{"compound": "stage-2 lithiated graphite (LiC12)", "lab value": "a = 4.288, c = 7.065 Å (second-stage graphite intercalation compound)", "method": "r2SCAN+D3(BJ)", "unit-cell parameter a [Å]": 4.277, "lattice parameter c [Å]": 6.954, "density [g/cc]": 2.277, "mean NN distance [Å]": 1.495, "mean interlayer distance [Å]": 6.954}
{"compound": "copper metasilicate", "space_group": "No. 51", "system": "Mg(Si) center, 25% Mg substitution", "method": "r2SCAN+rVV10", "remark": "not the ground state", "unit-cell parameter a [Å]": 8.133, "unit-cell parameter b [Å]": 2.872, "lattice parameter c [Å]": 4.659, "average of the 4 shortest interatomic distances from the doping site [Å]": 1.882, "change in average atomic volume [%]": -2.864}
{"compound": "Ir2CuZn5", "space_group": "No. 139", "system": "In(Zn) center (next to 2 Cu, 4 Ir and 6 Zn), 1 out of 20", "method": "r²SCAN", "unit-cell parameter a [Å]": 5.375, "lattice parameter c [Å]": 7.498, "average of the 12 shortest interatomic distances from the doping site [Å]": 2.737, "change in average atomic volume [%]": 1.851}
{"compound": "In7GaGeP7", "space_group": "No. 1", "system": "two solute atoms far from each other", "method": "r²SCAN", "unit-cell parameter a [Å]": 8.230, "unit-cell parameter b [Å]": 8.295, "lattice parameter c [Å]": 13.91, "d_min(Ge–Ge) [Å]": 7.026}
{"compound": "In2S3", "space_group": "R-3c", "system": "Te substituting for S, 1 in 24", "method": "HSE06", "unit-cell parameter a [Å]": 6.621, "lattice parameter c [Å]": 17.78, "average of the 4 shortest interatomic distances from the doping site [Å]": 2.830, "change in average atomic volume [%]": 1.813}
{"compound": "monoclinic zinc tungstate", "system": "Sn(W) center, 1 out of 4", "method": "HSE06", "unit-cell parameter a [Å]": 4.693, "unit-cell parameter b [Å]": 5.770, "lattice parameter c [Å]": 5.034, "average of the 6 shortest interatomic distances from the doping site [Å]": 2.054, "change in average atomic volume [%]": 2.863}
{"compound": "Ru3Pt2NiAl2", "space_group": "No. 123", "method": "r²SCAN", "unit-cell parameter a [Å]": 2.771, "lattice parameter c [Å]": 14.06, "density [g/cc]": 12.40, "mean NN distance [Å]": 2.601, "avg. distance from Ni to its 12 NNs [Å]": 2.579}
{"compound": "CoPt2Cu", "space_group": "I4/mmm", "method": "r²SCAN", "unit-cell parameter a [Å]": 3.857, "lattice parameter c [Å]": 7.240, "density [g/cc]": 15.81, "mean NN distance [Å]": 2.645, "smallest interatomic separation [Å]": 2.645}
{"compound": "Pt4Pd5In4", "space_group": "No. 2", "method": "r²SCAN", "unit-cell parameter a [Å]": 4.116, "unit-cell parameter b [Å]": 7.492, "lattice parameter c [Å]": 7.493}
{"compound": "BaPdZnSb2", "space_group": "No. 67", "system": "Pb(Sb) center (4-fold site), 1 out of 12", "method": "r²SCAN", "unit-cell parameter a [Å]": 6.795, "unit-cell parameter b [Å]": 6.782, "lattice parameter c [Å]": 11.02, "average of the 4 shortest interatomic distances from the doping site [Å]": 2.827, "change in average atomic volume [%]": 0.331}
{"compound": "gallium phosphide", "system": "Co(Ga) center, 1 out of 27", "method": "r²SCAN", "unit-cell parameter a [Å]": 5.440, "average of the 4 shortest interatomic distances from the doping site [Å]": 2.265, "change in average atomic volume [%]": -0.633}
{"compound": "ScGe2", "space_group": "Cmcm", "system": "As substituting for Ge (next to 2 Ge and 6 Sc), 1 in 36", "method": "r²SCAN", "unit-cell parameter a [Å]": 3.872, "unit-cell parameter b [Å]": 15.06, "lattice parameter c [Å]": 3.782, "average of the 8 shortest interatomic distances from the doping site [Å]": 2.799, "change in average atomic volume [%]": -0.047}
{"compound": "Ca3IrSn3", "space_group": "No. 2", "method": "r²SCAN", "unit-cell parameter a [Å]": 4.603, "unit-cell parameter b [Å]": 6.085, "lattice parameter c [Å]": 14.61}
{"compound": "Hf2TiVO8", "space_group": "No. 47", "system": "Er(Hf) center (site 1 of 2), 1 out of 6", "method": "PBEsol", "unit-cell parameter a [Å]": 3.094, "unit-cell parameter b [Å]": 6.588, "lattice parameter c [Å]": 6.682, "average of the 6 shortest interatomic distances from the doping site [Å]": 2.178, "change in average atomic volume [%]": 0.954}
{"compound": "Hf3PTe3", "space_group": "P21/m", "method": "r²SCAN", "unit-cell parameter a [Å]": 8.026, "unit-cell parameter b [Å]": 3.909, "lattice parameter c [Å]": 11.14, "density [g/cc]": 9.023, "mean NN distance [Å]": 2.681, "angle β between the conventional lattice vectors a and c [deg]": 90.30}
{"compound": "AgNCO", "space_group": "No. 11", "system": "Mg(Ag) center, 1 out of 8", "method": "r2SCAN+D3(BJ)", "unit-cell parameter a [Å]": 3.525, "unit-cell parameter b [Å]": 6.108, "lattice parameter c [Å]": 5.705, "average of the 2 shortest interatomic distances from the doping site [Å]": 2.134, "change in average atomic volume [%]": -3.251}
{"compound": "NiGaSn", "space_group": "No. 216", "system": "Si(Ga) center, 1 out of 8", "method": "r²SCAN", "unit-cell parameter a [Å]": 5.899, "average of the 4 shortest interatomic distances from the doping site [Å]": 2.483, "change in average atomic volume [%]": -0.609}
{"compound": "Rb2CdGe", "space_group": "No. 63", "system": "As(Ge) center, 1 out of 8", "method": "r²SCAN", "unit-cell parameter a [Å]": 10.99, "unit-cell parameter b [Å]": 8.477, "lattice parameter c [Å]": 6.367, "average of the 2 shortest interatomic distances from the doping site [Å]": 2.652, "change in average atomic volume [%]": -0.765}
{"compound": "ZrPt4S5Se5", "space_group": "No. 8", "system": "Bi(Se) center (site 2 of 5), 20% Bi substitution", "method": "r2SCAN+D3(BJ)", "unit-cell parameter a [Å]": 31.39, "unit-cell parameter b [Å]": 3.683, "lattice parameter c [Å]": 5.396, "average of the 3 shortest interatomic distances from the doping site [Å]": 2.745, "change in average atomic volume [%]": -1.432}
{"compound": "Ga3AlSeTe5", "space_group": "Cm", "method": "r²SCAN", "unit-cell parameter a [Å]": 13.82, "unit-cell parameter b [Å]": 4.169, "lattice parameter c [Å]": 12.14}
{"compound": "calcium hexafluorotitanate", "space_group": "No. 225", "method": "r²SCAN", "unit-cell parameter a [Å]": 8.257, "density [g/cc]": 2.382, "mean NN distance [Å]": 1.922, "avg. distance from Ca to its 6 NNs [Å]": 2.254}
{"compound": "YH2Cl", "space_group": "No. 191", "method": "r²SCAN", "unit-cell parameter a [Å]": 3.835, "lattice parameter c [Å]": 5.263, "density [g/cc]": 3.131, "mean NN distance [Å]": 2.318, "smallest interatomic separation [Å]": 2.214}
{"compound": "Co4Pt5Ni4", "space_group": "P-1", "method": "PBEsol", "unit-cell parameter a [Å]": 3.655, "unit-cell parameter b [Å]": 6.888, "lattice parameter c [Å]": 6.889}
{"compound": "bismuth sulfide", "space_group": "No. 2", "method": "r²SCAN", "unit-cell parameter a [Å]": 4.050, "unit-cell parameter b [Å]": 8.968, "lattice parameter c [Å]": 11.31}